Simulation summary

Formula & Symmetry & Functional & Hole conductivity effective mass (directional harmonic mean) [m₀] \\
\hline
orthorhombic Si$_3$GeSn$_2$ & Imm2 & r2SCAN & 0.119 \\
monoclinic CdZnSe$_2$ & Cm & PBEsol & 0.192 \\